Q: What does v2-sregTM give for the (100) surface of weissbergite (S2SbTl) (film 8.6 angstroms in thickness)?
A: The ionization potential is 5.13 eV.

Q: What does mBJ give for SnSiO4 in I41md?
A: The mean electron mass is 0.35 electron masses.